Simulation summary

| crystal | case | theory | remark | shift in adsorption energy vs. the clean surface (positive if weaker) [eV] |
|---|---|---|---|---|
| COOH* on Mo(321) with C5H5 preadsorbed at 2.4 nm⁻² | cell cross-section 1.67 nm^2 | rev-vdW-DF2 | this method missed its lab check on clean surfaces; the layer has a lower arrangement that the search missed; the clean surface's cell may differ in width | 0.33 |